Au14SnAs (Amm2), 119Sn Mössbauer spectrum | DFT-r2SCAN | isomer shift against CaSnO3 or SnO2 (Sn): 2.22 mm/s | quadrupole splitting (Sn): 0.16 mm/s | field gradient Vzz (Sn): -1.88 ×10²¹ V/m² | field gradient's asymmetry (Sn): 0.53
monoclinic SnCs3Te3 (C2/c, monoclinic), Mössbauer signal from 119Sn nuclei | r²SCAN+rVV10 | isomer shift against CaSnO3 or SnO2 (Sn): 1.88 mm/s | quadrupole splitting (Sn): 0.36 mm/s | field gradient Vzz (Sn): -4.14 ×10²¹ V/m² | field gradient's asymmetry (Sn): 0.55
hexagonal Sn2Ga3CuY3 (P-62m, hexagonal), Mössbauer signal from 119Sn nuclei | DFT-r2SCAN | isomer shift against CaSnO3 or SnO2 (Sn): 1.88 mm/s | quadrupole splitting (Sn): 1.40 mm/s | field gradient Vzz (Sn): -16.9 ×10²¹ V/m² | field gradient's asymmetry (Sn): 0.00
tetragonal SnCoBa (P4/nmm, tetragonal), Mössbauer signal from 119Sn nuclei | r²SCAN+rVV10 | isomer shift against CaSnO3 or SnO2 (Sn): 1.81 mm/s | quadrupole splitting (Sn): -0.23 mm/s | field gradient Vzz (Sn): 2.58 ×10²¹ V/m² | field gradient's asymmetry (Sn): 0.59
tetragonal SnIr2LaSb (P4/nmm, tetragonal), Mössbauer signal from 119Sn nuclei | DFT-r2SCAN | isomer shift against CaSnO3 or SnO2 (Sn): 1.50 mm/s | quadrupole splitting (Sn): 0.54 mm/s | field gradient Vzz (Sn): -6.55 ×10²¹ V/m² | field gradient's asymmetry (Sn): 0.00
tetragonal SnMgLa2C (P4/mmm, tetragonal), Mössbauer signal from 119Sn nuclei | DFT-r2SCAN | isomer shift against CaSnO3 or SnO2 (Sn): 1.89 mm/s | quadrupole splitting (Sn): 0.40 mm/s | field gradient Vzz (Sn): -4.85 ×10²¹ V/m² | field gradient's asymmetry (Sn): 0.00
rhombohedral SnAg3Mg4 (R-3m, rhombohedral), Mössbauer signal from 119Sn nuclei | DFT-r2SCAN | isomer shift against CaSnO3 or SnO2 (Sn): 2.21 mm/s | quadrupole splitting (Sn): -0.26 mm/s | field gradient Vzz (Sn): 3.12 ×10²¹ V/m² | field gradient's asymmetry (Sn): 0.00
monoclinic SnInPt2Sr (P2_1/m, monoclinic), Mössbauer signal from 119Sn nuclei | DFT-r2SCAN | isomer shift against CaSnO3 or SnO2 (Sn): 1.78 mm/s | quadrupole splitting (Sn): 0.65 mm/s | field gradient Vzz (Sn): -7.31 ×10²¹ V/m² | field gradient's asymmetry (Sn): 0.65
monoclinic SnCoLi2O4 (C2, monoclinic), Mössbauer signal from 119Sn nuclei | DFT-r2SCAN | isomer shift against CaSnO3 or SnO2 (Sn): 0.23 mm/s | quadrupole splitting (Sn): 1.06 mm/s | field gradient Vzz (Sn): -12.8 ×10²¹ V/m² | field gradient's asymmetry (Sn): 0.00
Ti5Sn3Se (P63/mcm), 119Sn Mössbauer spectrum | DFT-r2SCAN | isomer shift against CaSnO3 or SnO2 (Sn): 1.72 mm/s | quadrupole splitting (Sn): -1.16 mm/s | field gradient Vzz (Sn): 13.0 ×10²¹ V/m² | field gradient's asymmetry (Sn): 0.67
Ag3Ga2Sn2 (P-1), 119Sn Mössbauer spectrum | DFT-r2SCAN | isomer shift against CaSnO3 or SnO2 (Sn): 2.61 mm/s | quadrupole splitting (Sn): 0.71 mm/s | field gradient Vzz (Sn): -8.14 ×10²¹ V/m² | field gradient's asymmetry (Sn): 0.54
orthorhombic BiSnAg6 (Pmm2, orthorhombic), Mössbauer signal from 119Sn nuclei | DFT-r2SCAN | isomer shift against CaSnO3 or SnO2 (Sn): 2.13 mm/s | quadrupole splitting (Sn): -0.09 mm/s | field gradient Vzz (Sn): 1.05 ×10²¹ V/m² | field gradient's asymmetry (Sn): 0.16
tetragonal SnCd2S4 (I-4, tetragonal), Mössbauer signal from 119Sn nuclei | r²SCAN+rVV10 | isomer shift against CaSnO3 or SnO2 (Sn): 1.32 mm/s | quadrupole splitting (Sn): 0.10 mm/s | field gradient Vzz (Sn): -1.21 ×10²¹ V/m² | field gradient's asymmetry (Sn): 0.00
PbMgSn2Cl8 (P2/m), 119Sn Mössbauer spectrum | r²SCAN+rVV10 | isomer shift against CaSnO3 or SnO2 (Sn): 4.40 mm/s | quadrupole splitting (Sn): 0.13 mm/s | field gradient Vzz (Sn): -1.37 ×10²¹ V/m² | field gradient's asymmetry (Sn): 0.96
GaSnS2 (I4/mcm), 119Sn Mössbauer spectrum | DFT-r2SCAN | isomer shift against CaSnO3 or SnO2 (Sn): 3.52 mm/s | quadrupole splitting (Sn): 3.34 mm/s | field gradient Vzz (Sn): -40.3 ×10²¹ V/m² | field gradient's asymmetry (Sn): 0.00
Y5Sn2Ge2 (Cmce), 119Sn Mössbauer spectrum | DFT-r2SCAN | isomer shift against CaSnO3 or SnO2 (Sn): 1.91 mm/s | quadrupole splitting (Sn): -1.17 mm/s | field gradient Vzz (Sn): 13.7 ×10²¹ V/m² | field gradient's asymmetry (Sn): 0.42
rhombohedral SnInO2 (R-3m, rhombohedral), Mössbauer signal from 119Sn nuclei | DFT-r2SCAN | isomer shift against CaSnO3 or SnO2 (Sn): 2.80 mm/s | quadrupole splitting (Sn): -0.84 mm/s | field gradient Vzz (Sn): 10.1 ×10²¹ V/m² | field gradient's asymmetry (Sn): 0.00
hexagonal SnZr4N2S (P-6m2, hexagonal), Mössbauer signal from 119Sn nuclei | DFT-r2SCAN | isomer shift against CaSnO3 or SnO2 (Sn): 2.03 mm/s | quadrupole splitting (Sn): 2.25 mm/s | field gradient Vzz (Sn): -27.2 ×10²¹ V/m² | field gradient's asymmetry (Sn): 0.00
orthorhombic Sn2IrMg8 (Immm, orthorhombic), Mössbauer signal from 119Sn nuclei | DFT-r2SCAN | isomer shift against CaSnO3 or SnO2 (Sn): 1.95 mm/s | quadrupole splitting (Sn): -0.28 mm/s | field gradient Vzz (Sn): 3.05 ×10²¹ V/m² | field gradient's asymmetry (Sn): 0.84
triclinic C12H15F3N4O2Sn (P-1, triclinic), Mössbauer signal from 119Sn nuclei | r²SCAN+rVV10 | isomer shift against CaSnO3 or SnO2 (Sn): -0.08 mm/s | quadrupole splitting (Sn): 0.14 mm/s | field gradient Vzz (Sn): -1.61 ×10²¹ V/m² | field gradient's asymmetry (Sn): 0.71
rhombohedral Sn2BaSb2 (R-3m, rhombohedral), Mössbauer signal from 119Sn nuclei | r²SCAN+rVV10 | isomer shift against CaSnO3 or SnO2 (Sn): 3.06 mm/s | quadrupole splitting (Sn): 0.29 mm/s | field gradient Vzz (Sn): -3.52 ×10²¹ V/m² | field gradient's asymmetry (Sn): 0.00
monoclinic SnGa2In8 (C2/m, monoclinic), Mössbauer signal from 119Sn nuclei | DFT-r2SCAN | isomer shift against CaSnO3 or SnO2 (Sn): 2.89 mm/s | quadrupole splitting (Sn): 0.53 mm/s | field gradient Vzz (Sn): -6.26 ×10²¹ V/m² | field gradient's asymmetry (Sn): 0.28
tetragonal Sn2PdSrSi (I4mm, tetragonal), Mössbauer signal from 119Sn nuclei | DFT-r2SCAN | isomer shift against CaSnO3 or SnO2 (Sn): 2.18 mm/s | quadrupole splitting (Sn): -1.36 mm/s | field gradient Vzz (Sn): 15.6 ×10²¹ V/m² | field gradient's asymmetry (Sn): 0.60
ilmenite-type calcium tin oxide, Mössbauer signal from 119Sn nuclei | DFT-r2SCAN | isomer shift against CaSnO3 or SnO2 (Sn): 0.19 mm/s | quadrupole splitting (Sn): -0.26 mm/s | field gradient Vzz (Sn): 3.14 ×10²¹ V/m² | field gradient's asymmetry (Sn): 0.00
tetragonal SnTiO3 (I4/m, tetragonal), Mössbauer signal from 119Sn nuclei | r²SCAN+rVV10 | isomer shift against CaSnO3 or SnO2 (Sn): 3.34 mm/s | quadrupole splitting (Sn): 2.14 mm/s | field gradient Vzz (Sn): -25.3 ×10²¹ V/m² | field gradient's asymmetry (Sn): 0.33
half-Heusler SnIrTa, Mössbauer signal from 119Sn nuclei | DFT-r2SCAN | isomer shift against CaSnO3 or SnO2 (Sn): 1.30 mm/s | quadrupole splitting (Sn): 0.00 mm/s
monoclinic SnCuSbTe3 (P2_1/m, monoclinic), Mössbauer signal from 119Sn nuclei | r²SCAN+rVV10 | isomer shift against CaSnO3 or SnO2 (Sn): 3.33 mm/s | quadrupole splitting (Sn): 0.21 mm/s | field gradient Vzz (Sn): -2.25 ×10²¹ V/m² | field gradient's asymmetry (Sn): 0.86
La6Sn2GeTe3 (C2/m), 119Sn Mössbauer spectrum | r²SCAN+rVV10 | isomer shift against CaSnO3 or SnO2 (Sn): 2.00 mm/s | quadrupole splitting (Sn): 0.12 mm/s | field gradient Vzz (Sn): -1.47 ×10²¹ V/m² | field gradient's asymmetry (Sn): 0.33
YPd7Sn2 (I4/mmm), 119Sn Mössbauer spectrum | DFT-r2SCAN | isomer shift against CaSnO3 or SnO2 (Sn): 1.72 mm/s | quadrupole splitting (Sn): 0.58 mm/s | field gradient Vzz (Sn): -6.99 ×10²¹ V/m² | field gradient's asymmetry (Sn): 0.00
tetragonal SnAcKO4 (I4mm, tetragonal), Mössbauer signal from 119Sn nuclei | DFT-r2SCAN | isomer shift against CaSnO3 or SnO2 (Sn): 0.17 mm/s | quadrupole splitting (Sn): 0.68 mm/s | field gradient Vzz (Sn): -8.16 ×10²¹ V/m² | field gradient's asymmetry (Sn): 0.00
orthorhombic Sn2Ba5As6 (Pbam, orthorhombic), Mössbauer signal from 119Sn nuclei | r²SCAN+rVV10 | isomer shift against CaSnO3 or SnO2 (Sn): 1.74 mm/s | quadrupole splitting (Sn): 0.55 mm/s | field gradient Vzz (Sn): -6.24 ×10²¹ V/m² | field gradient's asymmetry (Sn): 0.60
hexagonal Sn3CuNb5 (P6_3/mcm, hexagonal), Mössbauer signal from 119Sn nuclei | DFT-r2SCAN | isomer shift against CaSnO3 or SnO2 (Sn): 1.57 mm/s | quadrupole splitting (Sn): -0.75 mm/s | field gradient Vzz (Sn): 8.36 ×10²¹ V/m² | field gradient's asymmetry (Sn): 0.69